We ran GGA-PBEsol on Al2B3As4P (Cm) and found that its avg. NN distance (P) is 2.000 Å and its avg. NN distance (As) is 2.097 Å.
We ran GGA-PBEsol on InBAl2SbP3 (Pmm2) and found that its avg. NN distance (P) is 2.104 Å.
When Li4C2P3N (Amm2) is calculated with GGA-PBEsol, the avg. NN distance (P) is 1.654 Å.